First-principles data

Crystal & Space group & Case & Functional & Remark & Result \\
\hline
Cu$_{2}$CrS$_{4}$ & P$\bar{4}$2m, #111 & - & LDA & doubtful: the gap is so narrow that the bands may be inverted & harmonic average of the effective mass of holes over crystal directions 0.774 m_0 \\
Mg$_{3}$In & P6$_{3}$/mmc, #194 & neutral Mg$_{In}$ defect, 24-atom cell & r²SCAN & - & mean density of states in a window of roughly ±0.4 eV centred on E$_{F}$ 0.396 states/eV per atom \\
CsRb$_{3}$Sn$_{4}$Bi$_{4}$ & Cm, #8 & - & HSE06 & doubtful: it includes the strain energy of another functional's geometry & ΔE$_{mix}$ vs. P63mc CsSnBi and P63mc RbSnBi 0.699 meV per atom \\
(100) LaRu$_{2}$GeP surface & I4mm, #107 & 6.2 Å film & r²SCAN & - & average nearest-neighbor distance ⟨d$_{NN}$⟩ 2.473 angstrom; distance between the top and bottom atomic planes of the slab 4.354 angstrom; shortest interatomic distance 2.240 angstrom \\
Co$_{4}$GaSe$_{8}$ & F$\bar{4}$3m, #216 & - & GGA-PBEsol & - & V/N 19.1 A^3/atom \\
In$_{5}$AlN$_{3}$As$_{3}$ & P31m, #157 & - & SCAN & - & mean density of states in a window of roughly ±0.4 eV centred on E$_{F}$ 0.195 states/eV per atom \\
terbium oxide telluride & I4/mmm, #139 & - & HSE03 & - & total magnetic moment per atom 2.40 μ_B/atom \\
(110) V$_{3}$GaC surface & Cmcm, #63 & 8.5 Å film & HSE06 & - & work function 3.54 eV \\
VSn3SSe7 & Cm & sheet, 1 layer & r2SCAN+D3(BJ) & - & total magnetic moment per atom 0.07 μ_B/atom \\
Mg3Rh2PdIn3 & P-62m & Cu substituting for Rh, 1 in 6 & GGA-PBEsol & - & mean density of states in a window of roughly ±0.4 eV centred on E$_{F}$ 0.430 states/eV per atom \\
yttrium indate & P6$_{3}$cm, #185 & Ti$_{In}$ defect, 1 in 6 & r2SCAN+rVV10 & - & ΔE$_{sub}$ -3.20 eV \\
FeWO$_{4}$Cl & P4/nmm, #129 & sheet, 2 layers & vdW-DF-cx & not the ground state & total magnetic moment per atom 0.71 μ_B/atom \\
(110) PdAu$_{2}$Sn$_{2}$Sb$_{2}$ surface & C2/m, #12 & 11.9 Å film & r²SCAN & - & γ$_{surf}$ 0.64 J m⁻² \\
CrNi2 & I4/mmm & (001) surface, 10.7 Å film & MEAM (force field) & - & γ$_{surf}$ 1.76 J m⁻² \\
(100) CoPt$_{8}$ surface & I4/mmm, #139 & 8.2 Å film & HSE06 & doubtful: it includes the strain energy of another functional's geometry & γ$_{surf}$ 2.22 J m⁻² \\
NaCl-type scandium monosulphide & - & Se$_{S}$ defect, 12.5% Se & optB88-vdW & - & mean density of states in a window of roughly ±0.4 eV centred on E$_{F}$ 0.520 states/eV per atom \\